Calculated properties

DFT-r2SCAN gives RuCuZn6 [Cmmm] a size of the Cu NMR quadrupolar coupling CQ of 15.0 MHz and a max. NQR freq. (Cu) of 7.65 MHz.
DFT-r2SCAN predicts that Cr2ZnC [#194] has a size of the Zn NMR quadrupolar coupling CQ of 19.5 MHz, a max. NQR freq. (Zn) of 5.86 MHz, an EFG Vzz (C) of 0.60 ×10²¹ V/m² and an EFG asymmetry (C) of 0.04.
DFT-r2SCAN predicts that HfTiCAs [#186] has a size of the As NMR quadrupolar coupling CQ of 37.6 MHz and a max. NQR freq. (As) of 18.8 MHz.
r²SCAN+rVV10 predicts that Sr2CaAgN [#123] has a size of the N NMR quadrupolar coupling CQ of 0.098 MHz and a max. NQR freq. (N) of 0.074 MHz.
DFT-r2SCAN gives CaNiRhAs2 [I-4m2] a size of the Ni NMR quadrupolar coupling CQ of 6.26 MHz, a max. NQR freq. (Ni) of 3.13 MHz, an EFG Vzz (Rh) of 1.86 ×10²¹ V/m², an EFG asymmetry (Rh) of 0.00, an EFG Vzz (As) of 12.6 ×10²¹ V/m² and an EFG asymmetry (As) of 0.06.
r²SCAN+rVV10 predicts that RbAuHfTe3 [#11] has a size of the Hf NMR quadrupolar coupling CQ of 946 MHz and a max. NQR freq. (Hf) of 202 MHz.
DFT-r2SCAN gives BaCu2Si2 [#63] a size of the Cu NMR quadrupolar coupling CQ of 15.6 MHz, a max. NQR freq. (Cu) of 7.90 MHz, an EFG Vzz (Si) of -2.12 ×10²¹ V/m² and an EFG asymmetry (Si) of 0.82.
DFT-r2SCAN gives Y6Ga2Al [#189] a size of the Al NMR quadrupolar coupling CQ of 3.00 MHz and a max. NQR freq. (Al) of 0.900 MHz.
DFT-r2SCAN predicts that Zr5CoBi3 [#193] has a size of the Bi NMR quadrupolar coupling CQ of 203 MHz and a max. NQR freq. (Bi) of 32.5 MHz.
r²SCAN+U gives CsIn2MoF8 [#2] a size of the In NMR quadrupolar coupling CQ of 500 MHz, a max. NQR freq. (In) of 82.9 MHz, an EFG Vzz (Mo) of 3.97 ×10²¹ V/m², an EFG asymmetry (Mo) of 0.54, a size of the Mo NMR quadrupolar coupling CQ of 2.11 MHz and a max. NQR freq. (Mo) of 0.602 MHz.
DFT-r2SCAN predicts that VPdGa2 [P4/mmm] has a size of the Pd NMR quadrupolar coupling CQ of 111 MHz, a max. NQR freq. (Pd) of 33.2 MHz, an EFG Vzz (Ga) of -5.04 ×10²¹ V/m², an EFG asymmetry (Ga) of 0.00, a size of the Ga NMR quadrupolar coupling CQ of 20.8 MHz and a max. NQR freq. (Ga) of 10.4 MHz.
DFT-r2SCAN gives PdPtAl [#62] a size of the Al NMR quadrupolar coupling CQ of 6.27 MHz and a max. NQR freq. (Al) of 1.88 MHz.
DFT-r2SCAN gives RbNa2BO3 [Pmmn] a size of the Na NMR quadrupolar coupling CQ of 2.09 MHz, a max. NQR freq. (Na) of 1.11 MHz, an EFG Vzz (B) of 2.65 ×10²¹ V/m², an EFG asymmetry (B) of 0.09, a size of the B NMR quadrupolar coupling CQ of 2.60 MHz and a max. NQR freq. (B) of 1.30 MHz.
DFT-r2SCAN gives TiTaMnFe [#99] a size of the Ta NMR quadrupolar coupling CQ of 225 MHz, a max. NQR freq. (Ta) of 48.1 MHz, an EFG Vzz (Mn) of 1.14 ×10²¹ V/m², an EFG asymmetry (Mn) of 0.00, a size of the Mn NMR quadrupolar coupling CQ of 9.13 MHz and a max. NQR freq. (Mn) of 2.74 MHz.
r²SCAN+rVV10 predicts that RbBeSnBr5 [C2/c] has a size of the Be NMR quadrupolar coupling CQ of 0.052 MHz, a max. NQR freq. (Be) of 0.026 MHz, an EFG Vzz (Sn) of -10.9 ×10²¹ V/m² and an EFG asymmetry (Sn) of 0.28.
DFT-r2SCAN predicts that SrCe2S4 [#122] has a size of the S NMR quadrupolar coupling CQ of 2.39 MHz and a max. NQR freq. (S) of 1.37 MHz.